Within r2SCAN+rVV10, monoclinic Bi₃InTe₆ (P2/m, monoclinic) is found to have a mean atomic volume of 35 Å3/atom.

monoclinic MgRu₂Te₅ (P2₁, monoclinic) was studied in r2SCAN+rVV10, where its mean atomic volume equals 24 Å3/atom.

monoclinic Au₂MnZr (P2₁/m, monoclinic) was studied in r2SCAN, where its mean atomic volume equals 18 Å3/atom.

Within r2SCAN+rVV10, hexagonal CaTe₂Y (P6₃/mmc, hexagonal) is found to have a mean atomic volume of 30 Å3/atom.

orthorhombic Fe₂NiO₄ (Imma, orthorhombic) was studied in r2SCAN+U, where its mean atomic volume equals 11 Å3/atom.

Within r2SCAN, tetragonal Co₂FeGa₄ (P4/mmm, tetragonal) is found to have a mean atomic volume of 13 Å3/atom.

Within r2SCAN+U, triclinic NiO₆SiW (P1, triclinic) is found to have a mean atomic volume of 12 Å3/atom.

Co3TiS5 (P-3m1) (no spin) was studied in r2SCAN+rVV10, where its mean atomic volume equals 15 Å3/atom.